First-principles data

hydroxylated monoclinic HfO2(001), with 7.6 bridging OH per nm², then modified (added HCl: 5.7 per nm²), recoil ejection of H2O from the surface, single trajectory, recoil energy 1.915 eV, whole H2O group kicked along the outward surface normal, 1 O–Hf bond to the surface, group's O atom 1.14 Å below the topmost atom, 1.06 nm² cell, 0 K; r2SCAN molecular dynamics (remark: may be off, as the trajectory didn't conserve energy well); spin magnetic moment within the atom-centered spheres of the H2O at 11.8 fs into the trajectory 0.00 Bohr magnetons; spin magnetic moment within the atom-centered spheres of the H2O at 26.8 fs into the trajectory 0.00 Bohr magnetons; spin magnetic moment within the atom-centered spheres of the H2O at 43.3 fs into the trajectory 0.00 Bohr magnetons; spin magnetic moment within the atom-centered spheres of the H2O at 64.3 fs into the trajectory 0.00 Bohr magnetons; spin magnetic moment within the atom-centered spheres of the H2O at 89.8 fs into the trajectory 0.00 Bohr magnetons